compound & space group & case & functional & computed band-gap energy [eV] & measured \\
\hline
LiLuS2 & R-3m & - & DD-r2SCANH with spin-orbit coupling & 3.43 & - \\
Sr2SnI6 & P-3m1 & - & r2SCAN+rVV10 & 2.01 & - \\
Mg2BN2Br & C2/c & - & r2SCANh & 4.67 & - \\
LaI2 & P-3m1 & - & r2SCAN+rVV10 & 0.00 & LaI2 (I4/mmm): band gap = 0 eV (metallic, no gap) \\
NaAlSiS4 & I222 & - & HSEsol & 4.32 & - \\
Sr9Ni & R3m & no spin & r2SCAN & 0.00 & - \\
Rb3Cu2Cl7 & Ccce & - & HSE06 & 2.68 & - \\
NiCr(BO3)2 & R-3 & - & r2SCAN+U & 0.16 & - \\